| compound | space group | case | functional | result |
|---|---|---|---|---|
| Y2TeH4 | R-3m | - | HSEsol | single-crystal elastic constant C13 30.51 GPa; single-crystal elastic constant C33 181.8 GPa; single-crystal elastic constant C44 49.82 GPa; isotropic Poisson ratio (VRH) 0.203; isotropic aggregate V_P 5.472 km s⁻¹; polycrystalline transverse sound velocity 3.340 km s⁻¹ |
| tetragonal AuAlSe2 | P42/m | - | PET-MAD-S 1.6 (machine-learned potential) | volume per atom 28.8 Å³/atom |
| Mg6Ag2Pd | P-3m1 | on the lattice of Mg6Rh2Pd | r2SCAN | average DOS within approximately ±0.2 eV of the Fermi level 0.267 states/eV per atom |
| orthorhombic ScWO4 | Cmmm | - | PBEsol | min. optical phonon freq. at Γ (imag. as negative) 115.1 cm^-1 |
| hexagonal RbScTe2 | P63/mmc | - | PET-OMAD-S (machine-learned potential) | formation energy -1.24 eV/atom |
| rhombohedral RbLiTlSb | R3m | - | PBEsol | min. optical phonon freq. at Γ (imag. as negative) 55.50 cm^-1; mean κ_lat (T = 300 K) 0.627 W/mK; κ_L perpendicular to c at 300 K 0.737 W/mK; phonon thermal conductivity along the c-axis at 300 K 0.408 W/mK; mean phonon thermal conductivity κ_ph at 300 K, excluding phonon-isotope scattering 0.633 W/mK |
| 3C-SiC | F-43m | +0.75% [110]/[001] shear strain | PET-OMat-S (machine-learned potential) | strain-induced change in total energy 0.433 meV/atom; τ 1.762 GPa |
| tetragonal K2CaMgAs2 | P-4m2 | - | PET-OMat-S (machine-learned potential) | min. optical phonon freq. at Γ (imag. as negative) 70.71 cm^-1; mean κ_lat (T = 300 K) 1.387 W/mK; κ_L perpendicular to c at 300 K 1.623 W/mK; phonon thermal conductivity along the c-axis at 300 K 0.915 W/mK; mean phonon thermal conductivity κ_ph at 300 K, excluding phonon-isotope scattering 1.396 W/mK |
| monoclinic KNaAg2C4N4 | P2/m | under 4 GPa pressure | PBEsol | lattice parameter a 6.338 Å; b lattice parameter 3.428 Å; length of lattice vector c 8.563 Å; mass density 3.422 g/cm3; average distance from each atom to its closest neighbor 1.531 Å; d_min(Ag–first shell) 2.006 Å |
| Cu3Au-type TiIr3 | - | ε_biax = +1% in the (001) plane | r2SCAN | min. optical phonon freq. at Γ (imag. as negative) 125.0 cm^-1 |
| CaPbTi2O6 | Amm2 | - | PBEsol | Debye temperature (elastic) 392.2 K |
| Ti2Rh | Fd-3m | - | LDA | formation energy -0.08 eV/atom |